Calculated properties

We ran r2SCAN+rVV10 on Sn5Te7 (P-3m1) and found that its Drude plasma frequency is 2.96 eV, its √⟨v_F²⟩ is 4.83 ×10⁵ m/s, its product of resistivity and mean free path is 29.3 ×10⁻¹⁶ Ω m², its lowest Drude plasma frequency is 2.23 eV, its plasma frequency along the direction where it is highest is 3.26 eV and its product of resistivity and electron mean free path along the most favourable axis is 24.6 ×10⁻¹⁶ Ω m².
When orthorhombic Ga2SnGeS6 (Fdd2) is calculated with HSE06 hybrid DFT, the theoretical minimum direct energy gap is 2.19 eV, the theoretical band gap in the presence of spin-orbit coupling is 2.19 eV and the theoretical Eg^dir (with SOC) is 2.19 eV.
When hexagonal LiBaP (P-6m2) is calculated with r2SCAN+rVV10 shifted to the HSE06 gap, the index of refraction at 589 nm for light polarized perpendicular to the c-axis is 3.28 and the n (E ∥ c, λ = 589 nm) is 3.41.
We ran r2SCAN+U on trigonal Ba3MnSb2O9 (P-3m1) and found that its magnitude of the spin contribution to the manganese magnetic moment in the presence of SOC is 4.19 μ_B.